DFT results

Zirconium incorporated on the aluminum sublattice neighboring germanium incorporated on the aluminum sublattice in aluminum nitride (charge -1, spin 1/2, about Cs symmetry, nucleus: N with 3 Al at 1.86 to 1.90 Å and 1 Ge at 2.00 Å, 2.95 Å from the atom with the most spin) was studied in r²SCAN on HSE06 geometries (remark: in a test radical the isotropic part was over 25% off the all-electron value), where its isotropic hyperfine parameter A$_{iso}$ of ¹⁴N equals 3.37 MHz and its ¹⁴N dipolar HFCC A$_{dip}$ (A∥ = A$_{iso}$ + 2A_dip) equals 0.92 MHz.